DFT results

orthorhombic Ti$_3$MoIr$_2$ intermetallic (Cmmm), (010) surface, slab thickness = 13.1 Å by PET-MAD-S 1.6 (machine-learned potential) → surface formation energy 2.38 J m⁻²
tetragonal yttrium bismuth sulfide (Y$_5$Bi$_4$S) (I4/m), neutral S$_\text{Bi}$ center, simulation box of 30 atoms by DFT (PBEsol) → DOS within ~0.4 eV of E$_F$ 0.325 states/eV per atom
trigonal ordered NbWS$_{0.5}$Te$_{3.5}$ (P3m1), neutral Li$_\text{i}$ center, simulation box of 36 atoms by DFT (LDA) → DOS within ~0.4 eV of E$_F$ 0.460 states/eV per atom
K2HOBr (P21/m) by DFT (LDA) (remark: doubtful: it includes the strain energy of another functional's geometry) → ΔH$_f$ -1.75 eV/atom
Y$_4$AgAl$_3$ intermetallic, (110) thin film, ~10 Å thick, outermost Al replaced by In by hybrid DFT (HSE06) → DOS within ~0.2 eV of E$_F$ 0.529 states/eV per atom
rhombohedral platinum palladium germanide (PtPd$_2$Ge$_4$) (R$\bar{3}$m), Au$_\text{Pt}$ center, sublattice concentration 1/4 by hybrid DFT (HSE06) (remark: doubtful: it includes the strain energy of another functional's geometry) → ΔE$_{sub}$ 1.33 eV
hexagonal Zr$_2$TiAl$_3$ intermetallic (P6$_3$/mmc) by DFT (r2SCAN) → cell volume per atom 18.4 A^3/atom
AgCo2NiF8 (Cmmm), (010) surface, 10.2 Å film by DFT (r2SCAN) (remark: not the ground state) → mean nearest-neighbour distance 1.995 Å, vertical distance between the film's topmost and bottommost nuclei 9.186 Å, minimum interatomic distance 1.920 Å
LiHSe (Cc), As substituting for Se, 1 in 24 by DFT (LDA) (remark: doubtful) → calculated largest gap near E$_F$ 1.599 eV
tetragonal Y$_2$Au$_2$Bi intermetallic (P4/mbm) by HSE12 → calculated energy band gap 0.00 eV
monoclinic gallium bismuth selenide (Ga$_8$BiSe$_7$) (C2/m), dopants on nearby sites by r²SCAN0 → calculated HOMO-LUMO energy gap ΔE$_{HL}$ 1.232 eV
rubidium vanadium bromide (RbVBr$_3$), (10$\bar{1}$0) thin film, ~13 Å thick, outermost Rb replaced by Na by hybrid DFT (HSE06) → valence band maximum below the vacuum level 5.13 eV
hexagonal ScAgSn intermetallic (P6$_3$mc), (10$\bar{1}$0) surface, slab thickness = 11.8 Å by DFT (r2SCAN) → mean nearest-neighbour distance 2.819 Å, vertical distance between the film's topmost and bottommost nuclei 10.71 Å, minimum interatomic distance 2.734 Å
barium gold nitride Ba2AuN (R-3m, #166), (11-20) facet, 18.0 Å thick layer by hybrid DFT (HSE06) → surface formation energy 0.39 J m⁻²
orthorhombic CaIrInGa$_2$Al(001) surface (Pmma), slab thickness = 21.3 Å by OFR2 → DOS within ~0.2 eV of E$_F$ 0.387 states/eV per atom
hexagonal Hf$_6$MnSn$_2$ intermetallic (P$\bar{6}$2m), Ga$_\text{Sn}$ center, sublattice concentration 1/6 by TM (remark: doubtful: it includes the strain energy of another functional's geometry) → ΔE$_{sub}$ 0.14 eV
tetragonal Zr$_2$PtAu$_3$ intermetallic (P4mm) by DFT (r2SCAN) → cell length a 3.558 Å, lattice parameter c 8.708 Å
V2GaC (P63/mmc), Al substituting for Ga, 1 in 8 by DFT (r2SCAN) → DOS within ~0.4 eV of E$_F$ 0.557 states/eV per atom
Co2CuAl3 (P4/mmm), Ni substituting for Cu, 1 in 4 by BLYP → DOS within ~0.4 eV of E$_F$ 0.429 states/eV per atom
trigonal Pt$_7$Ag$_2$ intermetallic (P$\bar{3}$1m) by DFT (PBEsol) → stiffness matrix element C33 365.5 GPa, stiffness matrix element C44 52.23 GPa, polycrystalline Poisson's ratio ν (Hill average) 0.362, polycrystalline longitudinal elastic wave velocity v$_l$ 4.246 km s⁻¹, polycrystalline shear wave velocity 1.973 km s⁻¹, Debye temperature Θ$_D$ from the average sound velocity 266.7 K
IrNiCuAl intermetallic, (110) thin film, ~8 Å thick, outermost Al replaced by Pt by vdW-DF-C09 → WF 5.20 eV
orthorhombic scandium(III) telluride(010) surface (Immm), slab thickness = 11.5 Å by HISS (remark: doubtful: it includes the strain energy of another functional's geometry) → surface formation energy 0.27 J m⁻²
monoclinic CaRu$_2$S$_5$O (Cm) by DFT (LDA) (remark: doubtful: it includes the strain energy of another functional's geometry) → mixing enthalpy with respect to P$\bar{3}$1m CaRu$_2$O$_6$ and P$\bar{3}$1m CaRu$_2$S$_6$ 28.08 meV atom⁻¹
Au5Ag7 (Pmm2), neutral Ag vacancy (site 2 of 5), 36-atom cell, Ag-rich by r²SCAN+SOC (remark: doubtful: it includes the strain energy of another functional's geometry) → formation energy 0.97 eV
monoclinic Mg$_2$IrZn$_2$ intermetallic (C2/c), (110) surface, slab thickness = 8.5 Å by WC → DOS within ~0.2 eV of E$_F$ 0.387 states/eV per atom
hexagonal hafnium zinc tin nitride (Hf$_4$ZnSnN$_2$) (P$\bar{6}$m2) by OFR2 → DOS within ~0.4 eV of E$_F$ 0.351 states/eV per atom
monoclinic magnesium zirconium titanium oxide (MgZrTiO$_5$) (C2/m), (100) surface, slab thickness = 10.0 Å by DFT (PBEsol) → valence band maximum below the vacuum level 7.23 eV
rhombohedral vanadium aluminum nitride (V$_2$AlN) (R$\bar{3}$m), (11$\bar{2}$0) surface, slab thickness = 7.1 Å by hybrid DFT (HSE06) → calculated energy band gap 0.00 eV
orthorhombic V$_6$W$_5$Mo intermetallic (Immm) by DFT (r2SCAN) → cell length a 4.341 Å, b 6.132 Å, lattice parameter c 12.97 Å, volumetric mass density 12.71 g/cm3, mean nearest-neighbour distance 2.647 Å, minimum interatomic distance 2.643 Å
monoclinic yttrium indium tin selenide (YIn$_2$SnSe$_4$) (P2/m), neutral Se$_\text{Sn}$ center, simulation box of 32 atoms by optPBE-vdW (remark: doubtful: the cell's symmetry or starting geometry may have kept it from a lower structure) → DOS within ~0.4 eV of E$_F$ 0.260 states/eV per atom
monoclinic ScHf$_3$Al$_8$ intermetallic (Cm) by r²SCAN+SOC → DOS within ~0.4 eV of E$_F$ 0.330 states/eV per atom
Pt8Ag (P-31m), (0001) surface, 13.6 Å film by DFT (PBEsol) → surface formation energy 1.75 J m⁻²